DFT-PBE gives Mo3WO12 (Im-3m) (remark: doubtful: the cell and its end members may not have kept one structure) an energy relative to the composition-weighted average of WO3 and MoO3 in their Pm-3m forms of 1.237 meV per atom.
DFT-PBE predicts that a neutral V_Ti center (site 3 of 3) in TlTi5Se8 (C2/m, No. 12) (28-site supercell, all Δμ = 0 relative to the elemental phases) has a defect formation enthalpy ΔH_f of 2.18 eV.
DFT-PBEsol gives Ti substituting for Ga in Cs2LiGaH4F2 (C2/m) (1 in 4) a lattice parameter a of 10.68 angstrom, a unit-cell parameter b of 6.080 angstrom, a unit-cell edge length c of 5.004 angstrom, a ⟨d_NN⟩ (dopant site, 4-fold coordination) of 1.888 angstrom and a ΔV/V (per-atom volumes) of 2.586 %.
SevenNet-l3i5 (machine-learned potential) gives a neutral V_Si center (site 2 of 2) in Si2GeN4 (P21/m, No. 11) (42-site supercell, all Δμ = 0 relative to the elemental phases) a defect formation enthalpy ΔH_f of 11.22 eV.
DFT-PBEsol gives a P_C center (site 2 of 2) in 4H-SiC (P63mc, No. 186) (1-in-16 replacement) a lattice parameter a of 3.116 angstrom, a unit-cell edge length c of 10.20 angstrom, a ⟨d_NN⟩ (dopant site, 4-fold coordination) of 2.167 angstrom and a ΔV/V (per-atom volumes) of 3.767 %.
HSE03 predicts that the (11-20) surface of CdZnO2 (P3m1) (6.8 Å film) has a computed band gap E_g of 2.07 eV.
PBE+D3(BJ) predicts that an atomically thin sheet of SnBiSbSe4 (remark: doubtful) has a CBM depth below vacuum of 4.99 eV.
MACE-MPA-0 (machine-learned potential) gives NaCrSe2(11-20) surface (R-3m, No. 166) (film 7.3 angstroms in thickness) a surface energy per unit area of 0.56 J/m^2.
PET-MAD-S 1.6 (machine-learned potential) predicts that TaVNb2Se10 (Pm, No. 6) has an atomic volume of 30.1 Å³/atom.
hybrid DFT (HSE06) predicts that GeSc2Se2Te2(100) surface (Imm2, No. 44) (film 8.3 angstroms in thickness) has a computed band gap E_g of 0.93 eV.
PET-OMAD-S (machine-learned potential) gives Bi substituting for La in KLaTi2O6 (Amm2) (1 in 4) an energy of substitution of 3.72 eV.
DFT (LDA) gives a neutral Vac_Te center (next to 3 Mo) in MoVS2Te2 (P3m1, No. 156) (24 atoms/cell) a D(E) averaged from about 0.4 eV below to about 0.4 eV above E_F of 0.542 states/eV per atom, a DOS spin polarization near E_F of -11.66 %, a M_tot per cell of 2.716 Bohr magnetons and a maximum atom-resolved spin moment of 0.580 Bohr magnetons.
DFT (r2SCAN) predicts that a Br_S center in SrS2 (I4/mcm, No. 140) (1-in-16 replacement) has a lattice parameter a of 6.187 angstrom, a unit-cell edge length c of 7.688 angstrom, a mean shortest interatomic distance from the doping site of 2.778 angstrom and a ΔV/V (per-atom volumes) of 1.997 %.
DFT-PBEsol gives MgZnGa4O8 (F-43m, No. 216) a polycrystalline longitudinal sound velocity of 7.133 km s⁻¹, a S-wave velocity of the polycrystalline material of 3.750 km s⁻¹ and a θ_D^el of 571.5 K.
DFT (LDA) predicts that an atomically thin sheet of WMoSSe3 (Pmn21, No. 31) (4-layer) (remark: doubtful) has a CBM depth below vacuum of 4.00 eV.
r2SCAN+rVV10 gives Sb substituting for Sn (site 1 of 2) in a sheet of TaSn3Se8 (1 in 6) an electron work function of 5.62 eV.
PW91 predicts that SnSiO4(010) surface (Cmmm, No. 65) (film 6.4 angstroms in thickness) has an ionization energy of 7.43 eV.
DFT-PBE predicts that CdHg2S3 (P3m1) has a lattice parameter a of 4.231 angstrom and a unit-cell edge length c of 10.35 angstrom.
PET-OMAD-S (machine-learned potential) predicts that B substituting for Ge in Ge (Ia-3) (1 in 32) has an energy of substitution of 0.86 eV.
hybrid DFT (HSE06) gives GaAlNP(11-20) surface (P3m1, No. 156) (film 7.1 angstroms in thickness) a CBM depth below vacuum of 3.94 eV.
r2SCAN+D4 predicts that a C_N center (next to 4 Ga) in Ga3AlN2P2 (Cm, No. 8) (1-in-8 replacement) (remark: doubtful: it includes the strain energy of another functional's geometry) has an energy of substitution of 2.15 eV.
DFT-PBEsol predicts that an In_W center (site 1 of 2) in WSiC2 (P3m1, No. 156) (1-in-8 replacement) has a lattice parameter a of 3.108 angstrom, a unit-cell edge length c of 11.13 angstrom, a ⟨d_NN⟩ (dopant site, 4-fold coordination) of 2.224 angstrom and a ΔV/V (per-atom volumes) of 1.887 %.
PBE0+D3(BJ) gives a (100) slab of SrCaTi2O6 (about 8 Å thick, with sulfur in place of the outermost oxygen) a CBM depth below vacuum of 5.03 eV.
HSE06@PBE gives a Mg_Zn center (site 1 of 5) in HgZn5S3Se3 (P3m1, No. 156) (1-in-15 replacement) a computed largest eigenvalue gap in the neighborhood of the Fermi level of 1.883 eV and a computed electronic gap between occupied and empty levels of 1.883 eV.